Compound; Case; Functional; Remark; Result
non-crystalline In–Ga–Zn oxide with [In]:[Ga]:[Zn] = 3:2:1; "O atom (neighbours Ga at 1.81 Å (which has 4 O), Zn at 1.98 Å (5 O), In at 2.09 Å (5 O); 2.96 Å from the defect) at an O vacancy (charge +2; the missing O was bonded to 3 In and 1 Ga; nearest metals Ga at 2.1 Å, In at 2.3 Å, In at 2.4 Å, In at 2.8 Å and Zn at 2.9 Å)"; r2SCAN with a full core hole; "such values missed their lab check; a learned potential made the glass; includes a lasting rearrangement of the glass"; "ΔE_onset (O K-edge XAS, relative to the same atom without the defect) -0.29 eV; change in oxygen K-edge X-ray absorption centroid energy from that of the same atom without the defect 0.42 eV"
(110) surface of CoF₂; reaction Co* + 2 F* + Hacac(g) → Co vacancy + CoF(acac)(g) + HF(g) at a top Co atom (originally bonded to 5 F), surface area of 1.25 nm² per cell; HSE06-D3(BJ)//r2SCAN+rVV10; r2SCAN+rVV10 missed its lab check on which materials etch; overall reaction energy, normalized per atom removed 3.40 eV